## AlInN2 (P-6m2)
LDA results
V/N: 17.0 Å^3/atom